Calculated properties

Task: estimate the r2SCAN+rVV10 result for orthorhombic Hg₃S₂ (#43).
Answer: formation enthalpy -0.10 eV/atom

Q: What does r2SCAN give for tetragonal AgPd₃Ti₂ (#123)?
A: The formation enthalpy is -0.43 eV/atom.

Q: What does r2SCAN give for cubic InNi₄Tm (#216)?
A: The formation enthalpy is -0.41 eV/atom.

Task: estimate the r2SCAN result for LaIr2Zn2B (P4/mmm).
Answer: formation enthalpy -0.63 eV/atom

Q: What does r2SCAN give for tetragonal CuHfP₂ (#129)?
A: The formation enthalpy is -0.76 eV/atom.

Task: estimate the r2SCAN result for Zr2PdBe2 (P4/mbm).
Answer: formation enthalpy -0.42 eV/atom

Task: estimate the r2SCAN+rVV10 result for BSeF (C2/m).
Answer: formation enthalpy -1.36 eV/atom

Task: estimate the r2SCAN result for orthorhombic ordered Hf₂.₅Zr₁.₅N (#72).
Answer: formation enthalpy -0.73 eV/atom